GdNiSi in I41md / PBEsol / E_form: -0.82 eV/atom
orthorhombic BiAg3Se4 in Pmn2_1 / PET-OMat-S (machine-learned potential) / E_form: -0.09 eV/atom